Calculated properties

cubic AlAs, O_As-Si_Al pair, in the q = 0 charge state
functional: DFT-r2SCAN
remark: such values missed their lab check; one k-point can split like atoms by about 0.3 eV
As 3d binding-energy shift from the defect-free crystal in the initial-state approximation (average of 3 atoms 3.4 Å from the defect center): 0.15 eV
As 3d binding-energy shift from the defect-free crystal in the initial-state approximation (average of 6 atoms 3.9 Å from the defect center): 0.09 eV
As 3d binding-energy shift from the defect-free crystal in the initial-state approximation (average of 3 atoms 4.6 Å from the defect center): -0.05 eV

cubic BAs, Be_B-Si_As pair, in the q = 0 charge state
functional: DFT-r2SCAN
remark: such values missed their lab check; one k-point can split like atoms by about 0.3 eV
initial-state ΔE_B(As 3d), defective minus perfect crystal, for a single atom 2.7 Å from the defect centre (lower signed value of 2 site types there): -0.64 eV
As 3d BE(defective) − BE(pristine), initial state only, 2-atom mean for the higher-valued of 2 kinds of site at 2.7 Å from the defect centre: -0.57 eV
As 3d binding-energy shift from the defect-free crystal in the initial-state approximation (average of 2 atoms 3.5 Å from the defect center): -0.12 eV
As 3d binding-energy shift from the defect-free crystal in the initial-state approximation (average of 3 atoms 4.2 Å from the defect center): 0.06 eV